Computed values

crystal & method & remark & segregation energy from its most stable site in bulk Al (negative if bound) [eV] \\
\hline
hydrogen diffusion along the Σ5 (310)[001] symmetric tilt grain boundary in fcc aluminum & RPBE & the same calculation in r2SCAN missed its lab check & -0.27 \\